Computed values

| Formula | Space group | Method | Result |
|---|---|---|---|
| Cs2Sn2Se2S3 | R3, rhombohedral | r²SCAN+rVV10 | ρ_calc 3.98 g cm⁻³; atomization energy per atom 3.45 eV/atom |
| RhTeI | P6_3mc, hexagonal | r²SCAN+rVV10 | ρ_calc 7.13 g cm⁻³; atomization energy per atom 3.66 eV/atom |
| NpNiGa5 | P4/mmm, tetragonal | r2SCAN | ρ_calc 8.85 g cm⁻³; formation energy ΔEcp relative to the most competing phases -8 meV per atom; atomization energy per atom 3.75 eV/atom; density of states at the Fermi level 0.33 per eV per atom |
| RbGaGe2S6 | P1, triclinic | r²SCAN+rVV10 | ρ_calc 3.42 g cm⁻³; formation energy ΔEcp relative to the most competing phases -25 meV per atom; atomization energy per atom 3.84 eV/atom |